Cr solute atom at the Σ9 (114) symmetric tilt grain boundary about the [1-10] axis in body-centred cubic Mo, 0.84 nm² per solute atom
functional: RPBE
remark: the same calculation in r2SCAN missed its lab check
minimum segregation energy over all sites, relative to a substitutional site in bulk Mo (negative if bound): -0.65 eV